* Zr₄Pt₂Pd₂Al₃Ga (space group Imm2): DFT-HSE06 (remark: doubtful: it includes the strain energy of another functional's geometry) energy of mixing from Zr2PtPdGa2 and Zr2PtPdAl2 in the P-6m2 structure 1.871 meV/atom